DFT results

| formula | case | theory | remark | result |
|---|---|---|---|---|
| the aqueous cleavage of the B-O bond of BF2-OSi(OH)3 (a cluster model of borosilicate glass) by OH⁻ | 3 further explicit waters, etchant at 1 mol/L, associative path | r2SCAN-D4/SMD//B3LYP-D4 | this method missed its lab check; the change with temperature is unreliable; rough, as its top isn't a saddle | lg(k/s⁻¹) per bond from Eyring theory at 80 °C and c(etchant) = 1 mol/L -0.1 |
| Ti-N scission by HCl at an oxidized Ti nitride surface (aqueous, cluster model Ti(OH)$_3$-NH$_2$) | 3 further explicit waters, etchant at 1 mol/L, its parts already together, a path on which the metal first binds the new group | PBE0-D3(BJ)/SMD//B3LYP-D4 | this method missed its lab check; the change with temperature is unreliable; the metal has fewer neighbors than in many solids, so may react far more easily than its film; the metal may hold too few waters; ωB97M-V's barriers on metals are below measured ones | log10 of the pseudo-first-order Eyring rate constant per bond in s⁻¹ at 80 °C and 1 mol/L preassociated etchant 6.8 |
| Ge-H scission in the SiGe cluster model Ge(SiH$_3$)$_3$-H by H2O, assisted by NH$_3$, in water | 3 further explicit waters, etchant at 1 mol/L, direct path with no adduct | r2SCAN-D4/SMD//B3LYP-D4 | this method missed its lab check; the change with temperature is unreliable; ωB97M-V's barriers for Ge and SiGe are far above those from measured etch rates | lg(k/s⁻¹) per bond from Eyring theory at 80 °C and c(etchant) = 1 mol/L -7.3 |
| aqueous cleavage of the Ge-Ge bond of Ge(OH)-Ge at a corner of a ten-atom cage cut from germanium and capped with H, as on a (111) face (a cluster model of germanium) by water | 3 further explicit waters, in pure water, associative path | LC-ωPBE-D3(BJ)/SMD//B3LYP-D4 | this method missed its lab check; the change with temperature is unreliable; ωB97M-V's barriers for Ge and SiGe are far above those from measured etch rates | log10 of the pseudo-first-order Eyring rate constant per bond in s⁻¹ at 80 °C in pure water -12.0; log10 of the pseudo-first-order Eyring rate constant per bond in s⁻¹ at 160 °C in pure water -9.0 |
| aqueous cleavage of the Si-Si bond of SiF-Si at a corner of a ten-atom cage cut from silicon and capped with H, as on a (111) face (a cluster model of silicon) by water (helped by H3PO4) | 3 further explicit waters, etchant at 1 mol/L, associative path | r2SCAN-D4/SMD//B3LYP-D4 | this method missed its lab check; the change with temperature is unreliable | lg(k/s⁻¹) per bond from Eyring theory at 80 °C and c(etchant) = 1 mol/L -4.3; lg(k/s⁻¹) per bond from Eyring theory at 160 °C and c(etchant) = 1 mol/L -3.1 |
| HF$_2$⁻-induced splitting of the Si–Si linkage in Si(SiH$_3$)$_2$F-SiH$_3$ (a molecular model of silicon) in water with NH$_4$⁺ present | 3 further explicit waters, etchant at 1 mol/L, its parts already together, associative path | PBE0-D3(BJ)/SMD//B3LYP-D4 | this method missed its lab check; the change with temperature is unreliable | log10 of the pseudo-first-order Eyring rate constant per bond in s⁻¹ at 80 °C and 1 mol/L preassociated etchant -2.6 |
| Si-Si bond cleavage in SiH(SiH$_3$)$_2$-SiH$_3$ (a cluster model of silicon) by OH⁻ in aqueous solution | 3 further explicit waters, etchant at 1 mol/L, associative path | PBE0-D3(BJ)/SMD//B3LYP-D4 | this method missed its lab check; the change with temperature is unreliable | lg(k/s⁻¹) per bond from Eyring theory at 80 °C and c(etchant) = 1 mol/L 2.4 |
| Si-O bond breaking by the H$_3$PO$_4$/H$_3$O⁺ pair in the water-solvated Si(CH$_3$)$_3$-OSiH$_3$ cluster model of a low-dielectric-constant organosilicate | 3 further explicit waters, etchant at 1 mol/L, its parts already together, direct path with no adduct | PBE0-D3(BJ)/SMD//B3LYP-D4 | this method missed its lab check; the change with temperature is unreliable | log10 of the pseudo-first-order Eyring rate constant per bond in s⁻¹ at 80 °C and 1 mol/L preassociated etchant -3.2; log10 of the pseudo-first-order Eyring rate constant per bond in s⁻¹ at 160 °C and 1 mol/L preassociated etchant -2.0 |